formula, symmetry, system, method, remark, result
Sc3Se2S2(201) surface, C2/m, "top layer Se, then Sc", r²SCAN, -, tensile surface stress τ averaged over in-plane directions 1.2 N/m
LaY7O12(001) surface, C2/c, "top layer O, then YO, O and LaY, from the bulk band edges", r²SCAN, -, EA 0.30 eV
zinc-blende Si0.5Ge0.5, -, "P_Si–Sb_Si pair, an ordered alloy", HSE06, P_Si(+1) can rearrange into a lower defect, "binding energy of the complex (positive means attraction) for p-type limit, EF = Ev -0.28 eV; binding energy of the complex (positive means attraction) for EF = Ev + Eg/2 -0.28 eV; binding energy of the complex (positive means attraction) for n-type limit, EF = Ec -0.13 eV; binding energy of the complex (positive means attraction) for neutral pair from neutral constituents -0.13 eV"
Mg2CdTe3, Cc, "Tb_Cd, in the growth that favours it most", r2SCAN+rVV10 with HSE06 band edges, -, formation energy (EF = Eg/2) 1.11 eV
orthorhombic NaNH2(101) surface, -, "top layer H, then Na, from the bulk band edges", r²SCAN, -, EA 1.87 eV
CoRhAs, Pnma, -, r²SCAN, -, E_f -0.25 eV atom⁻¹
Ca2ZrS4(111) surface, Pbam, "top layer 2 S, then Ca, from the bulk band edges", HSE06, -, EA 3.67 eV
Cs2Bi2MnS5(100) surface, Pnma, "top layer Cs, then Cs and S", r2SCAN+rVV10, -, surface energy 0.51 J/m^2
Zr2MoO6, P-1, -, r2SCAN+U, -, calculated Eg (direct) 1.52 eV
m-HfO2, -, La_Hf–Si_Hf pair, HSE06, -, spin magnetic moment in the 0 charge state 1 μB; spin magnetic moment in the -1 charge state 0 μB
Ca2VN3(10-1) surface, C2/c, "top layer CaV, then CaN2, from the bulk band edges", HSE06, -, E_vac − E_VBM 3.64 eV
LaTi0.75Co0.25O3, Pnma, random solid solution, r2SCAN+U, -, ΔH_mix -89.3 meV per atom; symmetric Margules parameter W -2.381 eV per shared site; density 6.31 g/cm³; V/V_Vegard − 1 0.5 %
CaIn2F8, C2/m, H_i, r2SCAN with HSE06 band edges, -, number of unpaired electrons in the +1 charge state 0.00; number of unpaired electrons in the 0 charge state 1; number of unpaired electrons in the -1 charge state 0.00
BaSi7N10, Pc, "Si_N, site 2a at 0.22 0.16 0.34", HSE06, further charges may be stable, transition level ε(-/0) measured from the VBM 3.08 eV; transition level ε(-/0) measured down from the CBM 2.20 eV
Cu2HgSiTe2S2, C2, "N_S, in the growth that favours it most", r2SCAN with HSE06 band edges, -, energy of formation for net charge 0 with the electron chemical potential at the VBM 3.23 eV; energy of formation for net charge -1 with the electron chemical potential at the VBM 3.25 eV
BaIr2In9(10-10) surface, P6/mmm, "top layer 2 In, then Ir and, on the other side, top layer BaIn, then 2 In", r²SCAN, -, average surface energy of the two slab faces 0.78 J/m^2; mean direction-averaged surface stress (tensile positive) 0.8 N/m
rutile GeO2(100) surface, P4_2/mnm, "top layer O, then Ge", r²SCAN, -, surface energy 1.19 J/m^2
Li2CaGeO4, I-42m, "Vac_O, in the growth that favours it most", r2SCAN with HSE06 band edges, further charges may be stable, formation energy (EF = Eg/2) 1.05 eV
MgO, Fm-3m, "As migration by the interstitial mechanism, rock-salt, charge -1", HSE06, -, E_mig for 3D diffusion 0.99 eV
Hf3TiO8, I-42m, "O vacancy, site 8i at 0.21 0.21 0.16", r2SCAN with HSE06 band edges, -, number of unpaired electrons in the +2 charge state 0.00; number of unpaired electrons in the 0 charge state 0.00; number of unpaired electrons in the -1 charge state 1
LaSbO4(11-2) surface, P2_1/c, "top layer a half layer of O, then O, 2 O, a half layer of O and Sb2O, from the bulk band edges", r²SCAN, -, E_vac − E_VBM 7.18 eV
AgRhF6(010) surface, P-1, "top layer F, then 2 F, from the bulk band edges", HSE06, -, EA 7.81 eV
Y3MnGaS7, P63, "(11-20) surface, ending in Y over YS2, from the bulk band edges", r²SCAN, -, EA 2.32 eV
AgV3O8(100) surface, P2_1/m, "top layer O, then O and VO, from the bulk band edges", r²SCAN, -, EA 6.15 eV
coesite (SiO2), -, "Vac_O, site 8f at 0.23 0.35 0.67", HSE06, further charges may be stable, transition level ε(0/2+) measured from the VBM 3.31 eV; transition level ε(0/2+) measured down from the CBM 4.39 eV
ScMn6Ge6, P6/mmm, "(10-11) surface, ending in 2 Ge over 3 Mn", r²SCAN, -, surface energy 1.47 J/m^2
Rb2Bi2(SeO3)3F2, Cm, "Sn_Bi, site 2a at 0.71 0 0.18", r2SCAN with HSE06 band edges, -, transition level ε(-/+) measured from the VBM 2.52 eV; transition level ε(-/+) measured down from the CBM 2.01 eV
monoclinic ZrO2, -, "B_O, site 4e at 0.43 0.17 0.66, in the growth that favours it most", r2SCAN with HSE06 band edges, further charges may be stable, energy of formation for net charge -3 with the electron chemical potential at the VBM 18.25 eV
BaMo3O10, P2_1/c, "C_O, site 4e at 0.37 0.12 0.11", r2SCAN with HSE06 band edges, -, transition level ε(3+/4+) measured from the VBM 2.88 eV; transition level ε(3+/4+) measured down from the CBM 0.88 eV
defect zinc-blende Si3P4, -, "Si_i, in the growth that favours it most", r2SCAN with HSE06 band edges, further charges may be stable, energy of formation for net charge +4 with the electron chemical potential at the VBM -0.61 eV
Ag2Ga2TeS3, C2, Ga on Ag's site, HSE06, further charges may be stable, transition level ε(0/2+) measured from the VBM 1.06 eV; transition level ε(0/2+) measured down from the CBM 0.85 eV
Hf2Te3, R-3, "Vac_Te[0], Te-rich", r2SCAN+rVV10, -, unrelaxed defect formation energy 4.22 eV